With HSE06, we obtain for AlB$_3$N$_4$ (P-4m2) (at a pressure of 6 GPa) a theoretical band gap of 4.7 eV.

With B3PW91, we obtain for CuAgGa2Br8 (C2) (at 4.5 GPa) a theoretical band gap of 3.7 eV.